According to DD-PBE0 on HSE06 geometries, a nearest-neighbor Be_B–B_N pair in h-BN (space group P6_3/mmc) (at the measured lattice, charge 0, spin 1/2, about Cs symmetry, nucleus: B with 2 B at 1.59 Å, part of the defect and with the most spin) has a ¹¹B Fermi contact term A_iso of 70.3 MHz, an axial part b of the boron-11 hyperfine tensor (where A∥ = a + 2b) of 34.6 MHz, an e²qQ/h for ¹¹B of -6.16 MHz and a Voronoi atomic spin population ρ of 0.550 electrons.